## amorphous InGaZnO4 with 6.9 OH per nm², Zr atom (in C7H12NOZr; bonded to O, N and 5 C, and to 2 O of the surface) of the adsorbed product of the step O-Zr(C5H5)(NMe2)2* + H2O → O-Zr(C5H5)(NMe2)(OH)* + HNMe2 (earlier: ZrCp(NMe2)3 binds at O-H and loses NMe2 as HNMe2), coverage 0.86 per nm²
r2SCAN on r2SCAN+rVV10 geometries results
remark: one small patch, and a learned potential made the glass; the surface is metastable, as it has a lower form; the product may have lower forms
ground-state partial charge on Zr from Bader analysis: 2.44 e
QTAIM charge of Zr in the presence of the core hole, including the hole's charge: 2.36 e
ΔN_Bader of the adsorbate (core-hole state minus ground state, overestimates charge transfer): 0.38

## reaction Ru(tmm)(CO)3* → Ru(CH2C(CH)CH2)(CO)3* + H* on Al/Ru-terminated RuAl(110), tmm: trimethylenemethane
harmonic transition-state theory on RPBE//rev-vdW-DF2 results
log10 of the reaction probability per incident gas molecule at 300 °C: -1.1

## diamond cubic Si [Fd-3m], Ga on Si's site next to Pt on Si's site, in its lowest form at each charge
HSE06 results
remark: the spin is unsure
(0/-1) charge transition level above the VBM: 0.75 eV
d(ET − EV)/dp, 0/-1 level: -6 meV/GPa
pressure coefficient of the (0/-1) transition level relative to the conduction band, as depth below the CBM: -12 meV/GPa

## the reaction H2O2* → 2 OH* on Ir(111) precovered with 7.8 CO per nm², 1.03 nm² cell
r2SCAN+rVV10//rev-vdW-DF2 results
remark: the same calculation in rev-vdW-DF2 missed its lab check on clean surfaces' barriers; the layer rearranges into a higher form than its reference, and a lower one may exist
Ea from the adsorbed reactant: 0.08 eV
transition-state energy relative to the separately adsorbed products: 2.41 eV

## amorphous In-Ga-O with In:Ga = 1:2, metal atom (of those within 4 Å) whose 1s level changes most at an O vacancy (charge +2)
r2SCAN ΔSCF results
remark: not checked against measurements; a learned potential made the glass; without the cell's charged background, about 0.2 eV higher per unit of positive charge; some sites include a lasting rearrangement of the glass
ΔEB(Ga 2p) relative to the Ga average in the defect-free film (mean of 21 sites where the atom is Ga): 0.43 eV
Ga 2p CLS (min. of 21 Ga sites, site BE minus average Ga BE in the defect-free film): -0.40 eV
Ga 2p core-level shift (CLS) from the mean Ga 2p BE of the defect-free film, maximum across the 21 sites that are Ga: 1.08 eV
mean Ga 2p core-level binding-energy shift over the 3 sites bonded to 3 O (relative to the Ga mean in the defect-free film): 1.04 eV
mean Ga 2p core-level binding-energy shift over the 16 sites bonded to 4 O (relative to the Ga mean in the defect-free film): 0.33 eV
ΔEB(In 3d) relative to the In average in the defect-free film (mean of 16 sites where the atom is In): 0.24 eV

## low-cristobalite SiO2(101) with 4.9 NH2 per square nanometre, etch step (*O)2SiF2 + HF(g) → (*O)SiF3 + *OH (HF breaking the Si-O back bond; once the site has reacted with 1 HF), 1.63 nm² cell
transition-state theory on HSE06-D3(BJ)//r2SCAN+rVV10 with a CCSD(T) cluster correction results
remark: r2SCAN+rVV10 missed its lab check on barriers; the surface is metastable, as it has a lower form
log10 of the reaction rate per free site in s⁻¹ from the gas phase at 1 Torr and 25 °C: -14.3
log10 of the reaction rate per free site in s⁻¹ from the gas phase at 1 Torr and 250 °C: -7.5
log10 of the reaction rate per free site in s⁻¹ from the gas phase at 1 Torr and 600 °C: -3.7
log10 of the forward rate constant (s⁻¹) at 25 °C, starting from the adsorbed reactant: -12.9
log10 of the forward rate constant (s⁻¹) at 250 °C, starting from the adsorbed reactant: -2.2
log10 of the forward rate constant (s⁻¹) at 600 °C, starting from the adsorbed reactant: 3.6

## solid Er(C2H12B2N)3(thf) (C2H12B2N has SMILES [BH3-][N+]([BH3-])(C)C), molecular crystal, space group Pca21, 8 formula units per primitive cell, an ordered model of a disordered crystal
PBE0-D4//rev-vdW-DF2 results
remark: the same calculation in rev-vdW-DF2 missed its lab check on differences between like compounds
static sublimation energy without vibrational contributions: 114.6 kJ mol⁻¹
Δ_subH at 298 K (approximated by static Δ_subE − 2RT): 109.6 kJ mol⁻¹
ΔE_disp (D4 part of the static sublimation energy): 121.3 kJ mol⁻¹

## diamond(100)-(2×1), with one H on each dimer atom, etch step (*C)2(*CH)CH + HCl(g) → (*C)(*CH)CHCl + *CH (HCl breaking the C-C back bond), 1.01 nm² cell
HSE06-D3(BJ)//r2SCAN+rVV10 results
remark: its k-points omit Γ, so the gap may be too wide
computed initial thin-slab band gap including surface states: 4.62 eV
highest occupied level of the slab relative to the vacuum level before reaction: -5.11 eV
E_LUMO (slab, before reaction, vs. vacuum): -0.49 eV
computed thin-slab energy gap at the reaction saddle point, taking surface states into account: 3.00 eV
computed E_gap (thin slab, incl. surface states, products adsorbed): 4.60 eV

## amorphous In-Ga-Zn oxide (In:Ga:Zn = 2:1:2), In atom (bonded to 5 O; 2.72 Å from the defect) at interstitial H (charge -1; as a hydroxyl; nearest metals In at 2.6 Å, In at 2.7 Å, Ga at 2.7 Å, In at 2.8 Å and In at 3.0 Å)
r2SCAN results
remark: not checked against measurements; a learned potential made the glass; it may ionize in a larger cell; metals trap two of the electrons, and in HSE06 such forms are almost never as stable as charge +1; includes a lasting rearrangement of the glass; without the cell's charged background, about 0.2 eV higher per unit of positive charge; with the core hole its sign may differ
initial-state ΔBE(In 1s) vs. the In mean in the defect-free film: 0.44 eV
initial-state contribution to the In 1s binding energy shift, referenced to the same atom with no defect present: 0.01 eV

## Ta [P42/mnm], Ni_Ta center, the lowest of the inequivalent sites
PBEsol on r2SCAN geometries results
remark: not checked against measurements
Ni defect formation energy (reference: elemental bulk Ni): -0.44 eV

## gaseous TiCl2(OMe)2, name: dichlorodimethoxotitanium
binary-encounter-Bethe (BEB) theory on G0W0 levels//ωB97X-D3(BJ) results
remark: not checked against measurements
electron collisional ionisation rate coefficient in a Maxwellian plasma with kT_e = 2 eV: 3.5e-16 m³/s
electron collisional ionisation rate coefficient in a Maxwellian plasma with kT_e = 3 eV: 3.3e-15 m³/s
electron collisional ionisation rate coefficient in a Maxwellian plasma with kT_e = 5 eV: 2.4e-14 m³/s
electron collisional ionisation rate coefficient in a Maxwellian plasma with kT_e = 10 eV: 1.3e-13 m³/s

## amorphous In-Zn-O with In:Zn = 5:1, O atom (bonded to 3 In and 2 Zn; to 3 In and 1 Zn without the defect; 3.99 Å from the defect) at an O vacancy holding one H (charge +1; as H on metal; the missing O was bonded to 2 In and 1 Zn; nearest metals Zn at 1.9 Å, In at 2.2 Å, In at 2.6 Å, Zn at 2.7 Å and In at 3.3 Å)
r2SCAN results
remark: such values missed their lab check; a learned potential made the glass; includes a lasting rearrangement of the glass
¹⁷O quadrupole coupling constant (C_Q): -0.78 MHz
EFG asymmetry parameter η: 0.76

## wurtzite GaN [P63mc], B on Ga's site next to F on N's site, charge +1, spin 1/2, about C1 symmetry
HSE06 results
remark: this charge is never the stable one
total spin population on the B atoms: 0.00 electrons
total spin population on the F atoms: 0.13 electrons
total spin population on the Ga atoms: 0.52 electrons
total spin population on the N atoms: 0.35 electrons

## reaction Al(CH3CH(CH2)CH3)2I* → Al(CH3CH(CH2)CH3)2* + I* on Al/Cu-terminated η2-CuAl(001) (axes b < c < a)
r2SCAN+rVV10//rev-vdW-DF2 results
remark: this method puts whole depositions too far uphill
ΔE_rxn (species adsorbed separately): 0.11 eV

## second transition state in the aqueous cleavage of the Si-O bond of Si(C6H5)(OH)2-OSiH3 (a cluster model of a low-k film or a silane's monolayer) by acid hydrolysis with H3O⁺, 3 further explicit waters, etchant at 1 mol/L, associative path; at this point: Si-O breaks and H transfer
ωB97M-V/SMD//B3LYP-D4 results
Si-O Wiberg bond order (bond to the leaving group): 0.28
partial charge on the central Si from IAO population analysis: 1.79 e
q_IAO(leaving O): -0.85 e

## alpha-Al2O3 [R-3c], Hf_Al-O_i, charge 0, spin 1/2, about C1 symmetry, nucleus: Al with 6 O at 1.83 to 2.03 Å, 1.91 Å from the atom with the most spin
DD-PBE0 on HSE06 geometries results
remark: this charge is never the stable one
²⁷Al CQ: 4.87 MHz
atomic spin population (Voronoi partitioning): -0.004 electrons

## gas-phase protonolysis TS for HfCl4 + CH3CH2OH → Hf(CH3CH2O)Cl3 + HCl, singlet path
ωB97X-D3(BJ) results
r(Hf–Cl) for the bond being broken: 2.77 Å
Hf-Cl Mayer bond order (breaking bond): 0.39
r(H–O) for the bond being broken: 1.44 Å
H-O Mayer bond order (breaking bond): 0.19
bond-forming Hf···O distance: 2.00 Å
Mayer's bond order for the nascent hafnium-oxygen bond: 0.85

## Ta2N [P-31m], S bound to the Ta vacancy, S next to 5 Ta and 1 N, host N displaced off the lattice sites
r2SCAN results
minimum S-Ta distance: 2.35 Å
minimum S-N distance: 2.86 Å
S–vacancy distance (vacancy on the nearest ideal N site): 0.53 Å
S displacement from the center of the nearest Ta vacancy: 1.6 Å

## amorphous Ga-Zn-O with Ga:Zn = 1:5, O atom (bonded to 4 Zn at 1.95 to 2.05 Å), defect-free, quenched sample 4
r2SCAN with semicore states results
remark: such values missed their lab check; a learned potential made the glass
¹⁷O quadrupole coupling constant (C_Q): -0.63 MHz

## monoclinic HfO2 [P21/c], In on Hf's site next to Ta on Hf's site, charge +1, spin 1/2, about C1 symmetry, nucleus: Hf with 7 O at 2.04 to 2.23 Å, 2.23 Å from the atom with the most spin
r2SCAN on HSE06 geometries results
atomic spin population (Voronoi partitioning): -0.012 electrons

## aqueous half-reaction [Cu(NH3)3(H2O)3]³⁺ + e⁻ ⇌ [Cu(NH3)3(H2O)2]²⁺ + H2O
ωB97M-V/SMD//B3LYP-D4 with no outer waters and a literature proton hydration energy results
remark: this method missed its lab check; the method's mean absolute error on like measurements is 0.49 V
standard electrode potential vs SHE: 3.01 V

## hydroxylated bixbyite Y2O3(111) surface with 3.1 bridging OH groups per nm², O atom (in C2F3O2; bonded to C, and to Y of the surface) of the adsorbed product of the step OH* + CF3COOH → O2CCF3* + H2O, coverage 0.52 per nm²
PBEsol ΔSCF on r2SCAN+rVV10 geometries results
remark: not checked against measurements; the product may have lower forms; less sure, as electrons probably drifted into a level that the hole pulls down
O 1s binding energy minus that of O bonded to C in gaseous CF3COOH: -3.04 eV

## W [Im-3m], Zr substituting for W at a ⟨100⟩ edge dislocation, Burgers vector ⟨100⟩, line along ⟨011⟩, glide plane (011), one defect per 8.9 Å of line
r2SCAN on PBEsol geometries results
remark: this method missed its lab check
defect–dislocation binding energy, positive for attraction: 1.62 eV

## beta-Ga2O3, N_O-Zn_Ga, charge +2, spin 1, on the Ga site with 4 O at a mean 1.84 Å and the O site with 3 Ga at a mean 1.91 Å, about C1 symmetry, nucleus: Ga with 5 O at 1.89 to 2.05 Å, 3.05 Å from the atom with the most spin
PBEsol on HSE06 geometries results
remark: the ground state is unsure; the isotropic part lacks core polarization
⁶⁹Ga isotropic hyperfine coupling: 13.9 MHz
⁶⁹Ga anisotropic hyperfine parameter b (A∥ = a + 2b): 2.15 MHz

## gas-phase dissociative ionization e⁻ + ZrCl2(NEtMe) → ZrCl2 + NEtMe⁺ (rearranged) + 2 e⁻
CCSD(T)//ωB97X-D3(BJ) results
remark: not checked against measurements
0 K thermochemical threshold energy: 9.48 eV

## hydroxylated bixbyite In2O3(111) with 3.4 bridging OH/nm², reaction O-H* + SiH3(NiPr2) → O-SiH3* + HNiPr2 (first ligand exchange), 1.78 nm² cell
r2SCAN+rVV10 results
new Si-O bond length in the product: 1.65 Å

## tetragonal SrTiO3 [I4/mcm], Mn on Ti's site, charge -1, spin 2, about C1 symmetry, nucleus: Ti with 6 O at 1.83 to 2.04 Å, 3.91 Å from the atom with the most spin
DD-PBE0 on HSE06 geometries results
remark: not checked against measurements; some of the distortion may be the host's own
nuclear quadrupole coupling constant CQ of ⁴⁷Ti: -27.1 MHz

## reaction Co(iPr-dad)2* → Co(iPr-dad)* + iPr-dad* on Co/Si-terminated CoSi(100) precovered with 5.1 Cl per nm², 1.56 nm² cell, iPr-dad: 1,4-diisopropyl-1,4-diazabutadiene
rev-vdW-DF2 results
remark: this method missed its lab check on clean surfaces' barriers; the barrier may be far too high, as the path may not begin at the reactant's lowest pose; the surface itself rearranges; the layer rearranges into a higher form than its reference, and a lower one may exist; a lower path may have been missed; DFT didn't follow the whole path
Ea from the adsorbed reactant: 2.52 eV
transition-state level on the energy profile, with the gas-phase reactant as zero: 0.61 eV

## zinc-blende GaAs [F-43m], W_Ga center, charge 0, spin 1/2, about D2d symmetry, nucleus: Ga with 4 As at 2.45 to 2.46 Å, 8.02 Å from the atom with the most spin, mean of 4 alike
HSE06 results
remark: the ground state is unsure
atomic spin population (Voronoi partitioning): 0.002 electrons
site-projected net spin of p character (PAW sphere): 0.001 electrons

## non-crystalline In–Ga–Zn oxide with [In]:[Ga]:[Zn] = 5:1:6, In atom (neighbours O at 2.06, 2.15, 2.18 and 2.32 Å; H at 1.81 Å; nearest metal Zn at 3.10 Å; 1.81 Å from the defect) at an O vacancy with one H 2.5 Å away (charge -1; as H on metal; the missing O was bonded to 3 In; the metals nearest to the vacant site are In at 1.9 Å, In at 2.2 Å, In at 2.4 Å, In at 2.5 Å and Ga at 3.6 Å)
LAK ΔSCF on r2SCAN geometries results
remark: not checked against measurements; a learned potential made the glass; it may ionize in a larger cell; metals trap two of the electrons, and in HSE06 such forms are almost never as stable as charge +1; includes a lasting rearrangement of the glass; without the cell's charged background, about 0.2 eV higher per unit of positive charge
In 3d chemical shift in binding energy, referenced to the average of all In sites in the defect-free film: 0.24 eV

## amorphous Ga-Zn-O with Ga:Zn = 1:1, O atom (bonded to 1 Ga and 3 Zn; 3.39 Å from the defect) at an O vacancy (charge +2; the missing O was bonded to 1 Ga and 2 Zn; nearest metals Zn at 1.9 Å, Ga at 2.4 Å, Zn at 2.4 Å, Ga at 2.7 Å and Zn at 2.8 Å)
r2SCAN results
remark: such values missed their lab check; a learned potential made the glass
¹⁷O quadrupole coupling constant (C_Q): -3.62 MHz
EFG asymmetry parameter η: 0.67

## diffusion of Sn along the Cu(111)–Ti(0001) coincidence boundary, matched at 4:3 surface cells, rotated by 30°, Ti strained by -0.6% and -0.6%
RPBE results
remark: the same calculation in r2SCAN missed its lab check; an idealized interface
energy difference between substitutional Sn and the most stable state of Sn there: 0.00 eV
energy of the Sn_Cu–v_Cu pair above the most favourable Sn configuration there: 0.30 eV